Formula; Symmetry; Case; Functional; Remark; Result
Al; Fm-3m, cubic; substitutional-interstitial Mn-N pair (Mn on the Al site), 108-site supercell, pair distance 1.93 Å, no shared host neighbors, N coordinated to 3 Al; PBEsol on rescaled r2SCAN geometries; "not checked against measurements; takes r2SCAN's k-mesh correction, which is too large for this functional"; pair binding energy (positive when binding is favorable) -0.380 eV
GaN:Be (P6₃mc) with [Be] = 6.1×10²⁰ cm⁻³ (1.39% of Ga sites); -; neutral dopants on a regular lattice, r2SCAN cell of the dopant-free crystal, SOC off; LAK on r2SCAN geometries; not checked against measurements; "energy difference between the valence band edge and the Fermi level (Ev − EF) 0.092 eV; Fermi level position below the conduction band minimum 2.778 eV"
one Hf atom on freestanding graphene containing a 55-77 Stone-Wales defect; -; adsorption geometry, 72-atom sheet under periodic boundary conditions; r2SCAN+rVV10; -; work function on the side with the atom 3.53 eV
Si2W; I4/mmm, tetragonal; isolated 0.23 nm thick (110) slab, 1 ML, T = 300 K, I ∥ [1-10]; PBEsol on rescaled r2SCAN geometries; not checked against measurements; "conductance per unit width in the ballistic limit 5.06 G₀/nm; ballistic Landauer conductance per cross-sectional area G/A 1.73 ×10¹⁵ S/m²; conductance per unit cross section relative to bulk in the ballistic limit 12.5; relative conductivity σ/σ_bulk (constant-τ approximation, same τ for both) 16.1; majority-spin fraction of the ballistic conductance 40 %"